1. Au2Hg2Sc2TeS5 (P1): HISS calculated energy gap 2.66 eV
2. CaTi2Ir2 (I4/mmm, no. 139), under 5 GPa: HSE06 V/N 18.6 Å³/atom